Calculated properties

the reaction SiFI2* → SiFI* + I* on Ru/Si-terminated CsCl-type RuSi(110) was studied in harmonic transition-state theory on RPBE//rev-vdW-DF2, where its log10 of the forward rate coefficient in s⁻¹ at 200 °C equals 9.1, its log10 of the forward rate coefficient in s⁻¹ at 300 °C equals 9.7, its log10 of the forward rate coefficient in s⁻¹ at 400 °C equals 10.2 and its log10 k$_b$ (s⁻¹ per site, unit coverages) at 300 °C equals 9.0.
the reaction Ti(CH3C(CH3)O)* → Ti* + CH3C(CH3)O* on Al-terminated γ-TiAl(110) was studied in harmonic transition-state theory on r2SCAN+rVV10//rev-vdW-DF2 (remark: the same calculation in rev-vdW-DF2 missed its lab check on barriers; the energy of spin polarization is rev-vdW-DF2's; the slab's lower magnetic state isn't used), where its log10 of the forward rate coefficient in s⁻¹ at 200 °C equals -7.1, its log10 of the forward rate coefficient in s⁻¹ at 300 °C equals -3.6, its log10 of the forward rate coefficient in s⁻¹ at 400 °C equals -1.1 and its log10 k$_b$ (s⁻¹ per site, unit coverages) at 300 °C equals 4.4.
the reaction Al(CH3CH(CH2)CH3)(Me-amd)* → Al(Me-amd)* + CH3CH(CH2)CH3* on Al-terminated θ-CuAl2(001) (Me-amd: N,N'-dimethylacetamidinate) was studied in harmonic transition-state theory on rev-vdW-DF2 (remark: this method missed its lab check on barriers), where its log10 of the forward rate coefficient in s⁻¹ at 200 °C equals 4.7, its log10 of the forward rate coefficient in s⁻¹ at 300 °C equals 6.0, its log10 of the forward rate coefficient in s⁻¹ at 400 °C equals 7.0 and its log10 k$_b$ (s⁻¹ per site, unit coverages) at 300 °C equals 8.5.
Within harmonic transition-state theory on rev-vdW-DF2, the reaction Si3H8* + F* → SiH3SiH2SiH2* + HF* on Si-terminated NbSi2(10-12) (remark: this method missed its lab check on barriers; a lower path, on which other bonds change too, may exist; only an estimate, as no saddle converged) is found to have a log10 k$_{fwd}$ (s⁻¹ per site, unit coverages) at 200 °C of -4.0, a log10 k$_{fwd}$ (s⁻¹ per site, unit coverages) at 300 °C of -0.9, a log10 k$_{fwd}$ (s⁻¹ per site, unit coverages) at 400 °C of 1.2 and a log10 k$_b$ (s⁻¹ per site, unit coverages) at 300 °C of 4.5.
Within harmonic transition-state theory on optB88-vdW//rev-vdW-DF2, decomposition of adsorbed SiH$_2$OH to adsorbed SiH$_2$ and adsorbed OH on the Mo(110) surface (remark: the same calculation in rev-vdW-DF2 missed its lab check on barriers) is found to have a log10 of the forward rate coefficient in s⁻¹ at 200 °C of 7.8, a log10 of the forward rate coefficient in s⁻¹ at 300 °C of 8.6, a log10 of the forward rate coefficient in s⁻¹ at 400 °C of 9.1 and a log10 k$_b$ (s⁻¹ per site, unit coverages) at 300 °C of 5.3.
Within harmonic transition-state theory on RPBE//rev-vdW-DF2, the reaction CH2CHCHCH2* + O* → CH2CHCHCH* + OH* on Ru(10-11) is found to have a log10 k$_{fwd}$ (s⁻¹ per site, unit coverages) at 200 °C of 0.5, a log10 k$_{fwd}$ (s⁻¹ per site, unit coverages) at 300 °C of 2.8, a log10 k$_{fwd}$ (s⁻¹ per site, unit coverages) at 400 °C of 4.4 and a log10 k$_b$ (s⁻¹ per site, unit coverages) at 300 °C of 5.2.
Within harmonic transition-state theory on rev-vdW-DF2, the dissociation of adsorbed Al(C$_2$H$_5$)$_2$Cl into adsorbed Al(C$_2$H$_5$)Cl and C$_2$H$_5$ on the Al-terminated RuAl(100) surface (remark: this method missed its lab check on barriers; the saddle has no imaginary mode on a rigid slab) is found to have a log10 of the forward rate coefficient in s⁻¹ at 200 °C of 5.3, a log10 of the forward rate coefficient in s⁻¹ at 300 °C of 6.7, a log10 of the forward rate coefficient in s⁻¹ at 400 °C of 7.6, a log10 k$_b$ (s⁻¹ per site, unit coverages) at 300 °C of 8.9 and a log10 of the reaction probability per incident gas molecule at 300 °C of 0.0.
Within harmonic transition-state theory on optB88-vdW//rev-vdW-DF2, the formation of adsorbed 1,3-cyclohexadiene and H* from cyclo[CH$_2$CH$_2$CH$_2$CHCHCH]* on Ir(111) (chd: 1,3-cyclohexadiene) (remark: the same calculation in rev-vdW-DF2 missed its lab check on barriers) is found to have a log10 of the forward rate coefficient in s⁻¹ at 200 °C of 6.7, a log10 of the forward rate coefficient in s⁻¹ at 300 °C of 7.8, a log10 of the forward rate coefficient in s⁻¹ at 400 °C of 8.5 and a log10 k$_b$ (s⁻¹ per site, unit coverages) at 300 °C of 5.4.
Within harmonic transition-state theory on RPBE//rev-vdW-DF2, the dissociation of adsorbed HCHO into adsorbed HCO and H on the Al/Ir-terminated IrAl(110) surface is found to have a log10 of the forward rate coefficient in s⁻¹ at 200 °C of 8.6, a log10 of the forward rate coefficient in s⁻¹ at 300 °C of 9.4, a log10 of the forward rate coefficient in s⁻¹ at 400 °C of 10.0, a log10 k$_b$ (s⁻¹ per site, unit coverages) at 300 °C of 1.5 and a log10 of the reaction probability per incident gas molecule at 300 °C of -3.8.
Within harmonic transition-state theory on optB88-vdW//rev-vdW-DF2, CHNH$_2$* -> CNH$_2$* + H* on PtSi(011) with Si termination, in the b < a < c setting (remark: the same calculation in rev-vdW-DF2 missed its lab check on barriers) is found to have a log10 of the forward rate coefficient in s⁻¹ at 200 °C of -3.9, a log10 of the forward rate coefficient in s⁻¹ at 300 °C of -1.0 and a log10 of the forward rate coefficient in s⁻¹ at 400 °C of 1.1.
the reaction Al(N(CH3)2)3* + Ti(N(CH3)2)2Cl2* → Al(N(CH3)2)3Cl* + Ti(N(CH3)2)2Cl* on Al-terminated Al3Ti(110) was studied in harmonic transition-state theory on RPBE//rev-vdW-DF2 (remark: close to its periodic image, so may depend on the cell's size; a much lower path may exist), where its log10 k$_{fwd}$ (s⁻¹ per site, unit coverages) at 200 °C equals -2.1, its log10 k$_{fwd}$ (s⁻¹ per site, unit coverages) at 300 °C equals 0.7, its log10 k$_{fwd}$ (s⁻¹ per site, unit coverages) at 400 °C equals 2.7 and its log10 k$_b$ (s⁻¹ per site, unit coverages) at 300 °C equals 2.3.
the dissociation of adsorbed CNH into adsorbed CN and H on the Al/Rh-terminated RhAl(110) surface was studied in harmonic transition-state theory on r2SCAN+rVV10//rev-vdW-DF2 (remark: the same calculation in rev-vdW-DF2 missed its lab check on barriers), where its log10 of the forward rate coefficient in s⁻¹ at 200 °C equals 3.7, its log10 of the forward rate coefficient in s⁻¹ at 300 °C equals 5.3, its log10 of the forward rate coefficient in s⁻¹ at 400 °C equals 6.3 and its log10 k$_b$ (s⁻¹ per site, unit coverages) at 300 °C equals 3.3.
WOBr* dissociation to WO* + Br* at the (110) surface of tungsten was studied in harmonic transition-state theory on r2SCAN+rVV10//rev-vdW-DF2 (remark: the same calculation in rev-vdW-DF2 missed its lab check on barriers), where its log10 of the forward rate coefficient in s⁻¹ at 200 °C equals 6.3, its log10 of the forward rate coefficient in s⁻¹ at 300 °C equals 7.4, its log10 of the forward rate coefficient in s⁻¹ at 400 °C equals 8.2 and its log10 k$_b$ (s⁻¹ per site, unit coverages) at 300 °C equals 11.6.
Ni(111): NHNH* → 2 NH* was studied in harmonic transition-state theory on rev-vdW-DF2 (remark: this method missed its lab check on barriers), where its log10 of the forward rate coefficient in s⁻¹ at 200 °C equals 8.8, its log10 of the forward rate coefficient in s⁻¹ at 300 °C equals 9.6, its log10 of the forward rate coefficient in s⁻¹ at 400 °C equals 10.1, its log10 k$_b$ (s⁻¹ per site, unit coverages) at 300 °C equals -6.4 and its log10 of the reaction probability per incident gas molecule at 300 °C equals 0.0.
Within harmonic transition-state theory on rev-vdW-DF2, splitting of chemisorbed HN(CH$_3$)$_2$ into adsorbed N(CH$_3$)$_2$ and a hydrogen adatom on Si-terminated MoSi$_2$(112) with the tetragonal structure (remark: this method missed its lab check on barriers) is found to have a log10 of the forward rate coefficient in s⁻¹ at 200 °C of 4.5, a log10 of the forward rate coefficient in s⁻¹ at 300 °C of 6.0, a log10 of the forward rate coefficient in s⁻¹ at 400 °C of 7.1, a log10 k$_b$ (s⁻¹ per site, unit coverages) at 300 °C of 0.9 and a log10 of the reaction probability per incident gas molecule at 300 °C of -0.1.
H abstraction from H$_2$O* by Me-amd* yielding OH* and HMe-amd* on the (111) surface of rhodium (HMe-amd: N,N'-dimethylacetamidine, Me-amd: N,N'-dimethylacetamidinate) was studied in harmonic transition-state theory on rev-vdW-DF2 (remark: this method missed its lab check on barriers), where its log10 k$_{fwd}$ (s⁻¹ per site, unit coverages) at 200 °C equals 9.1, its log10 k$_{fwd}$ (s⁻¹ per site, unit coverages) at 300 °C equals 9.1, its log10 k$_{fwd}$ (s⁻¹ per site, unit coverages) at 400 °C equals 9.2 and its log10 k$_b$ (s⁻¹ per site, unit coverages) at 300 °C equals 12.4.
the breakup of surface-bound SiClI into surface-bound SiCl and I fragments on (021)-oriented, Si-terminated C49 TiSi$_2$ (crystal axes chosen so that a < c < b) was studied in harmonic transition-state theory on optB88-vdW//rev-vdW-DF2 (remark: the same calculation in rev-vdW-DF2 missed its lab check on barriers; the saddle is mainly another motion than the bond's breaking), where its log10 of the forward rate coefficient in s⁻¹ at 200 °C equals 10.2, its log10 of the forward rate coefficient in s⁻¹ at 300 °C equals 10.7, its log10 of the forward rate coefficient in s⁻¹ at 400 °C equals 11.0 and its log10 k$_b$ (s⁻¹ per site, unit coverages) at 300 °C equals 4.1.
Within harmonic transition-state theory on RPBE//rev-vdW-DF2, the elementary step *SiH$_2$OC(CH$_3$)(CHC(CH$_3$)(O)) → *acac + *SiH$_2$ over Si-terminated RhSi(011) (MnP-type cell with b < a < c) (acac: acetylacetonate) is found to have a log10 of the forward rate coefficient in s⁻¹ at 200 °C of 3.9, a log10 of the forward rate coefficient in s⁻¹ at 300 °C of 5.6, a log10 of the forward rate coefficient in s⁻¹ at 400 °C of 6.9 and a log10 k$_b$ (s⁻¹ per site, unit coverages) at 300 °C of 13.1.
the dissociation of adsorbed C$_2$H$_2$ into adsorbed CHC and H on the Al/Sc-terminated Al$_3$Sc(111) surface was studied in harmonic transition-state theory on rev-vdW-DF2 (remark: this method missed its lab check on barriers), where its log10 of the forward rate coefficient in s⁻¹ at 200 °C equals -0.4, its log10 of the forward rate coefficient in s⁻¹ at 300 °C equals 2.0, its log10 of the forward rate coefficient in s⁻¹ at 400 °C equals 3.7, its log10 k$_b$ (s⁻¹ per site, unit coverages) at 300 °C equals 4.2 and its log10 of the reaction probability per incident gas molecule at 300 °C equals 0.0.
Within harmonic transition-state theory on RPBE//rev-vdW-DF2, dissociation of adsorbed OSiO into adsorbed SiO and an adsorbed O atom on Ni-terminated δ-Ni$_2$Si(100) (axes b < a < c) is found to have a log10 of the forward rate coefficient in s⁻¹ at 200 °C of 4.8, a log10 of the forward rate coefficient in s⁻¹ at 300 °C of 6.2, a log10 of the forward rate coefficient in s⁻¹ at 400 °C of 7.2 and a log10 k$_b$ (s⁻¹ per site, unit coverages) at 300 °C of 9.9.
Within harmonic transition-state theory on RPBE//rev-vdW-DF2, the reaction SiH3SiHSiH3* → SiH3SiH* + SiH3* on Si-terminated Mo3Si(110) (remark: an adsorbate has partly split) is found to have a log10 of the forward rate coefficient in s⁻¹ at 200 °C of 8.5, a log10 of the forward rate coefficient in s⁻¹ at 300 °C of 9.3, a log10 of the forward rate coefficient in s⁻¹ at 400 °C of 9.8 and a log10 k$_b$ (s⁻¹ per site, unit coverages) at 300 °C of 4.9.
Within harmonic transition-state theory on RPBE//rev-vdW-DF2, OCH(O)NCHO* dissociation to OCHNCHO* + O* at the (111) surface of copper is found to have a log10 of the forward rate coefficient in s⁻¹ at 200 °C of 9.7, a log10 of the forward rate coefficient in s⁻¹ at 300 °C of 10.3, a log10 of the forward rate coefficient in s⁻¹ at 400 °C of 10.7 and a log10 k$_b$ (s⁻¹ per site, unit coverages) at 300 °C of 3.6.
Within harmonic transition-state theory on RPBE//rev-vdW-DF2, the reaction N(CH3)2* → CH3NCH2* + H* on Al/Co-terminated CoAl(110) is found to have a log10 of the forward rate coefficient in s⁻¹ at 200 °C of 10.2, a log10 of the forward rate coefficient in s⁻¹ at 300 °C of 10.7, a log10 of the forward rate coefficient in s⁻¹ at 400 °C of 11.1 and a log10 k$_b$ (s⁻¹ per site, unit coverages) at 300 °C of 3.4.
the reaction Ta(N(CH3)2)5* + H* → Ta(N(CH3)2)4* + HN(CH3)2* on Al-terminated Al3Ta(110) was studied in harmonic transition-state theory on RPBE//rev-vdW-DF2 (remark: the saddle is only one stage's, and another may be higher; a lower minimum lies just before the saddle; DFT didn't follow the whole path), where its log10 k$_{fwd}$ (s⁻¹ per site, unit coverages) at 200 °C equals 1.7, its log10 k$_{fwd}$ (s⁻¹ per site, unit coverages) at 300 °C equals 3.6 and its log10 k$_{fwd}$ (s⁻¹ per site, unit coverages) at 400 °C equals 4.9.